First-principles data

Sc<sub>5</sub>Au<sub>6</sub>Al (Immm, no. 71) by r2SCAN → reflectance (450 nm) 37 %, reflectance (550 nm) 41 %, reflectance (633 nm) 48 %, reflectance (650 nm) 50 %